First-principles data

According to r²SCAN, a neutral Si interstitial in alpha-ThSi2-type LaSi2 in I41/amd (30-atom cell) has a largest atomic shift in the host crystal of 0.466 Å. At the PBE+D3(BJ) level, neutral O_i in Al2AsO8P in P222 (24-atom host supercell) shows a largest atomic shift in the host crystal of 1.073 Å. According to GGA-PBE, neutral Cu_i in Li16N8Nb2O in R-3 (27-atom host supercell) has a largest atomic shift in the host crystal of 1.105 Å. According to r²SCAN, neutral P_i in NaPSn in P63mc (24-atom host supercell) has a largest atomic shift in the host crystal of 0.396 Å. According to r²SCAN+rVV10, a neutral N interstitial in BN in P-6m2 (36-atom cell) has a largest atomic shift in the host crystal of 0.759 Å. According to GGA-PBEsol, neutral As_i in As2In3Sb in P3m1 (24-atom host supercell) has a largest atomic shift in the host crystal of 2.337 Å. At the GGA-PBEsol level, neutral H_i in chalcopyrite CuGaSe2 (32-atom host supercell) shows a largest atomic shift in the host crystal of 0.582 Å. According to GGA-PBE, neutral O_i in CsF6SnTl in P3m1 (27-atom host supercell) has a largest atomic shift in the host crystal of 1.304 Å. According to r²SCAN, a neutral Li interstitial in BaGa4Se7 in Pc (24-atom cell) has a largest atomic shift in the host crystal of 1.064 Å. According to GGA-PBE, a neutral H interstitial in Al4PAs3 in Amm2 (32-atom cell) has a largest atomic shift in the host crystal of 0.494 Å. According to GGA-PBEsol, neutral v_Ge (site 2 of 2) in CGeSi2 in Pm (32-atom host supercell) has a largest atomic shift in the host crystal of 0.527 Å. At the DFT-LDA level, neutral H_i in Ge2SSeTi2 in P4mm (24-atom host supercell) shows a largest atomic shift in the host crystal of 0.276 Å.